Q: What does DFT (PBEsol) give for Hf2CrCd in P4/mmm?
A: The enthalpy of formation is 0.02 eV/atom.

Task: estimate the hybrid DFT (HSE06) result for SbInO3 in #161 (remark: doubtful).
Answer: computed electronic band gap 4.11 eV

Task: estimate the DFT (PBEsol) result for LiAuSe in Cmcm (remark: doubtful: it relaxed to a cell whose proportions differ from the given one's by over 8%).
Answer: CBM effective mass 0.34 m_0

Task: estimate the PET-OMAD-S (machine-learned potential) result for tungsten in #229.
Answer: bulk modulus 295 GPa
In experiments on W (Im-3m), the bulk modulus is 323 GPa (bcc).

Q: What does PET-OMat-S (machine-learned potential) give for Ni3Pd4Mn in #139?
A: The Hill-averaged shear modulus GH is 62.63 GPa, the Young's modulus E in the Hill approximation is 165.5 GPa, the elastic constant C11 is 215.3 GPa, the elastic constant C12 is 117.5 GPa, the elastic constant C13 is 134.9 GPa and the elastic constant C33 is 183.8 GPa.

Task: estimate the DFT (PBEsol) result for InAuHf in #216.
Answer: cell volume per atom 21.7 Å^3/atom

Q: What does MS2 give for Bi2In4NiCuPd2 in #156 (1:1 superlattice)?
A: The computed electronic band gap is 0.00 eV.

Task: estimate the SevenNet-0 (machine-learned potential) result for InKAs in #12.
Answer: cell volume per atom 32.7 Å^3/atom